Calculated properties

We ran r2SCAN on Hg1 S1 Sn1 Te1 in R3m, no. 160 and found that its ΔH_f is -0.20 eV per atom.

Measurements on Ca2SiO4 (β, P21/c) find a formation enthalpy of -2308.5 kJ/mol (298 K). When K2NiF4-type calcium orthosilicate in I4/mmm, no. 139 is calculated with MACE-MPA-0 (machine-learned potential), the ΔH_f is -3.03 eV per atom.

When Fe2 Mn1 in Fmmm, no. 69 is calculated with PBEsol, the ΔH_f is 0.05 eV per atom.

We ran LDA on B2 Rh3 Y1 in P6/mmm, no. 191 (remark: doubtful: it includes the strain energy of another functional's geometry) and found that its ΔH_f is -0.72 eV per atom.

We ran MACE-MPA-0 (machine-learned potential) on Ba2 Cu2 O2 S2 Zn1 in I4/mmm, no. 139 and found that its ΔH_f is -1.42 eV per atom.

When Cd6 S1 Se1 Te4 in Cm, no. 8 is calculated with PBEsol, the ΔH_f is -0.35 eV per atom.

We ran PET-OMat-S (machine-learned potential) on Pd2 Ta5 in I4/mmm, no. 139 and found that its ΔH_f is -0.22 eV per atom.

When Al3CoNi in P3m1 is calculated with r2SCAN, the ΔH_f is -0.51 eV per atom.

When Co1 Ir2 Pt1 Si4 in Pm, no. 6 is calculated with LDA, the ΔH_f is -0.74 eV per atom.

When Fe1 Lu1 N1 O1 in P4/mmm, no. 123 is calculated with HSE06, the ΔH_f is -1.73 eV per atom.

When Pb1 Sn4 in P-3m1, no. 164 is calculated with r²SCAN-L, the ΔH_f is 0.17 eV per atom.

When Fe1 Hf2 Mg1 in P4/mmm, no. 123 is calculated with LDA, the ΔH_f is -0.08 eV per atom.